Computed values

| Formula | System | Theory | Remark | Lower bound on log10(r_uptake on Ru(0001) / r_uptake on SiO2) at 250 °C | Lower bound on log10(r_uptake on Ru(0001) / r_uptake on SiO2) at 350 °C | Upper bound for the uptake rate on Ru(0001) relative to that on SiO2, as log10, at 250 °C | Upper bound for the uptake rate on Ru(0001) relative to that on SiO2, as log10, at 350 °C |
|---|---|---|---|---|---|---|---|
| clean Ru(0001) vs. amorphous SiO2 with 4.1 OH/nm² | initial uptake of tricarbonyl(trimethylenemethane)ruthenium after the inhibitor pentanenitrile (100 Pa; a full layer wherever it stays), precursor pressure of 10 Pa | transition-state theory on rev-vdW-DF2//r2SCAN+rVV10 (no better than guessing on published processes) | this method missed its lab check on sticking probabilities; first steps on ideal surfaces, not a film's selectivity; one patch of a glass that a learned potential made; the limits are for a further step that takes 1 s or no time; the reference surface relaxed to a lower form; the slab has a lower form; this approach missed its lab check on selectivity; uptake on Ru(0001) is rough | -2.7 | -2.1 | -0.3 | 1.9 |